Formula	Space group	System	Method	Remark	Result
tetragonal titanium nitride Ti$_{2}$N	P4$_{2}$/mnm, #136	La diffusing by the vacancy mechanism, at a Ti lattice site with a paired Ti vacancy, rich limits bounded by the pure elements or by spontaneously forming vacancies, no competing compounds included	optB86b-vdW on r2SCAN geometries	the same calculation in r2SCAN missed its lab check; diffusion in real samples may be far faster	Q with thermal equilibrium vacancies (Ti-rich limit) 5.49 eV; Q with thermal equilibrium vacancies (N-rich limit) 3.31 eV
reaction Al(EtCp)Cl2* → AlCl2* + (EtCp)* on Al/Ru-terminated RuAl(110)	-	-	optB88-vdW//rev-vdW-DF2	this method puts whole depositions too far uphill; an adsorbate's ring lies on the surface, and has nearly left its metal	ΔE$_{r}$ (each adsorbed species calculated separately) 0.10 eV
theta-Al$_{2}$O$_{3}$	-	Mg-F pair (MgAl–FO), lowest formation energy configuration for each q	HSE06 hybrid DFT	not checked against measurements	P$_{min}$ (q = -2, E$_{F}$ at VBM), lowest principal value of the elastic dipole tensor P$_{ij}$ (P > 0 for expansion) 7.8 eV; intermediate principal double-force moment of the defect (elastic dipole, positive = expansive), charge -2, Fermi level at the top of the valence band 13.5 eV; highest principal component of the elastic dipole tensor, P$_{max}$ (charge state -2, Fermi level at the valence band maximum, positive for expansion of the host) 19.2 eV
bare monoclinic HfO2(001)	-	surface Hf atom (bonded to 5 O, and to F of the adsorbate; 0.9 Å below the adsorbate-free surface's top heavy atom; one of 2 alike) beside reacted F2 (split into 2 × F (on Hf)), coverage 0.95 per nm²	r2SCAN on r2SCAN+rVV10 geometries	the surface is metastable, as it has a lower form; other products may be lower	ground-state Bader charge of Hf 2.64 e; atoms-in-molecules (AIM) charge on Hf with the core vacancy present and its charge counted 2.78 e
surface reaction BH$_{2}$N(C(CH$_{3}$)(NCH(CH$_{3}$)$_{2}$))(CH(CH$_{3}$)$_{2}$)(ads) → iPr-amd(ads) + BH$_{2}$(ads) on Co(0001)	-	iPr-amd: N,N'-diisopropylacetamidinate	optB88-vdW//rev-vdW-DF2	the same calculation in rev-vdW-DF2 missed its lab check; a lower, chelated state may have been missed	energy barrier for the surface reaction from the adsorbed initial state 0.96 eV
bond cleavage in AlH(CH$_{3}$)$_{2}$* yielding Al(CH$_{3}$)$_{2}$* and H* on the Al/Sc-terminated (111) facet of Al$_{3}$Sc decorated with Sc adatoms at 10.3 nm⁻²	-	lateral cell area: 1.16 nm²	r2SCAN+rVV10//rev-vdW-DF2	the same calculation in rev-vdW-DF2 missed its lab check on clean surfaces' barriers; the program warned about an electronic state; it may split as it lands; may include the slab's own magnetism	energy barrier for the surface reaction from the adsorbed initial state 0.25 eV
decomposition of SiH$_{3}$N(CH$_{3}$)$_{2}$* to SiH$_{2}$N(CH$_{3}$)$_{2}$* + H* over Co/Si-terminated CoSi(100) in the presence of coadsorbed PF$_{3}$ (4.3 nm⁻²)	-	lateral cell area: 1.17 nm²	RPBE//rev-vdW-DF2	an adsorbed state may be short-lived	energy barrier for the surface reaction from the adsorbed initial state 0.28 eV
the gas-phase dissociation Zr(SiH3)(NMe2)3 → Zr(SiH3)(NMe2)2 + NMe2	-	-	PBE0-D3(BJ)//ωB97X-D3(BJ)	not checked against measurements	dissociation energy at 0 K 3.88 eV
amorphous gallium zinc oxide with an atomic Ga:Zn ratio of 1:5	-	H atom (neighbours Zn at 1.68 Å (which has 3 O), Zn at 1.90 Å (3 O), Zn at 2.09 Å (4 O); nearest O at 2.65 and 2.95 Å) at an O vacancy holding one H (charge +1; as H on metal; the missing O was bonded to 1 Ga and 3 Zn; nearest metals Zn at 1.7 Å, Zn at 2.1 Å, Zn at 2.2 Å, Ga at 3.0 Å and Zn at 3.4 Å)	r2SCAN meta-GGA	such values missed their lab check, which had only other elements; a learned potential made the glass	nuclear quadrupole coupling constant C_Q of ²H 0.053 MHz; EFG tensor asymmetry 0.29
HfOF$_{2}$ in amorphous form	-	reaction Hf* + F* + HNMe2(g) → Hf(NMe2)* + HF(g) at a top Hf atom (originally bonded to 6 F), A = 1.39 nm² per surface cell	ωB97M-V//r2SCAN+rVV10	not checked against measurements; one site of one small amorphous model	ligand uptake energy (negative = exothermic) 0.73 eV
a-InGaZnO (In:Ga:Zn = 2:3:1)	-	O atom (bonded to 2 Ga and 1 Zn; 2.97 Å from the defect) at an O vacancy (charge +2; the missing O was bonded to 2 In, 1 Ga and 1 Zn; nearest metals In at 2.3 Å, In at 2.6 Å, Zn at 2.7 Å, Ga at 2.7 Å and In at 3.4 Å)	LAK on r2SCAN geometries	such values missed their lab check; a learned potential made the glass	¹⁷O quadrupolar coupling constant C_Q 5.79 MHz
amorphous indium zinc oxide with an atomic In:Zn ratio of 5:1	-	O atom (neighbours In at 2.15 Å (which has 5 O), In at 2.24 Å (6 O), In at 2.37 Å (4 O), In at 2.45 Å (6 O); 3.46 Å from the defect) at an O vacancy holding one H (charge -1; as H on metal; the missing O was bonded to 3 In; nearest metals In at 1.7 Å, In at 1.9 Å, In at 2.3 Å, Zn at 3.0 Å and In at 3.8 Å)	r2SCAN meta-GGA	such values missed their lab check; a learned potential made the glass; it may ionize in a larger cell; metals trap two of the electrons, and in HSE06 such forms are almost never as stable as charge +1	¹⁷O quadrupolar coupling constant C_Q -3.09 MHz; EFG tensor asymmetry 0.46